Formula	Symmetry	System	Method	Result
niobium nitride (NbN)	P-62m, no. 189	(10-11) surface plane, slab: large	BEEF-vdW, on RPBE's structures	adsorption energy ΔE_H calculated with the BEEF-vdW functional -0.72 eV; adsorption energy ΔE_N calculated with the BEEF-vdW functional -0.90 eV; hydrogen adsorption energy minus nitrogen adsorption energy with the BEEF-vdW functional 0.18 eV
1T-tantalum carbosulfide	P-3m1, no. 164	(0001) surface plane, slab: large	BEEF-vdW, on RPBE's structures	adsorption energy ΔE_H calculated with the BEEF-vdW functional 1.03 eV
Pd2B	Pnnm, no. 58	(1 1 0) surface plane	BEEF-vdW, on RPBE's structures	adsorption energy ΔE_H calculated with the BEEF-vdW functional -0.06 eV; adsorption energy ΔE_S calculated with the BEEF-vdW functional -1.00 eV; hydrogen adsorption energy minus sulfur adsorption energy with the BEEF-vdW functional 0.93 eV
Hf2S3	Fddd, no. 70	(0 0 1) surface plane, slab: large	BEEF-vdW, on RPBE's structures	adsorption energy ΔE_H calculated with the BEEF-vdW functional -0.09 eV
Ti2CO	P4/nmm, no. 129	(0 0 1) surface plane, slab: large	BEEF-vdW, on RPBE's structures	adsorption energy ΔE_H calculated with the BEEF-vdW functional 0.03 eV
uranium nitride (UN)	R-3m, no. 166	(01-12) surface plane, slab: large	BEEF-vdW, on RPBE's structures	adsorption energy ΔE_H calculated with the BEEF-vdW functional 0.12 eV; adsorption energy ΔE_N calculated with the BEEF-vdW functional -0.12 eV; hydrogen adsorption energy minus nitrogen adsorption energy with the BEEF-vdW functional 0.24 eV
MgPd2Ga	I4/mmm	(114) surface, slab: large	BEEF-vdW, on RPBE's structures	adsorption energy ΔE_H calculated with the BEEF-vdW functional -0.10 eV; E_ads of CO (BEEF-vdW) -0.57 eV; BEEF-vdW adsorption energy of H relative to that of CO 0.47 eV
Sc10Zr5Ru10Ag9Ga	I4, no. 79	(0 0 1) surface plane, slab: large	BEEF-vdW, on RPBE's structures	adsorption energy ΔE_H calculated with the BEEF-vdW functional -0.06 eV; E_ads of CO (BEEF-vdW) -0.29 eV; BEEF-vdW adsorption energy of H relative to that of CO 0.23 eV
Fe2Ge	P-3m1	(0001) surface, slab: large	BEEF-vdW, on RPBE's structures	adsorption energy ΔE_H calculated with the BEEF-vdW functional -0.62 eV; adsorption energy ΔE_Cl calculated with the BEEF-vdW functional -1.46 eV; hydrogen adsorption energy minus chlorine adsorption energy with the BEEF-vdW functional 0.84 eV
HfTaC2	R-3m, no. 166	(10-14) surface plane, slab: large	BEEF-vdW, on RPBE's structures	adsorption energy ΔE_H calculated with the BEEF-vdW functional 0.15 eV
YAg4Sn3Te8	R-3m, no. 166	(01-12) surface plane, slab: large	BEEF-vdW, on RPBE's structures	adsorption energy ΔE_H calculated with the BEEF-vdW functional 0.53 eV; E_ads of CO (BEEF-vdW) -0.51 eV; BEEF-vdW adsorption energy of H relative to that of CO 1.03 eV
GaV2O4	I41/amd	(001) surface	BEEF-vdW, on RPBE's structures	adsorption energy ΔE_H calculated with the BEEF-vdW functional 0.10 eV